At the HSE06 ΔSCF on r2SCAN+rVV10 geometries level, a surface Ti atom (bonded to 5 O, and to O of the adsorbate; 0.7 Å below the adsorbate-free surface's top heavy atom) beside intact adsorbed EtCOOH on clean anatase TiO2(101) (coverage 0.86 per nm²) (remark: its calibration, in a metal, may not carry over; less sure for a transition metal in a compound) shows a core-level Ti 2p3/2 binding energy (from the vacuum level of the adsorbate-free surface, calibrated to one measured line) of 463.82 eV.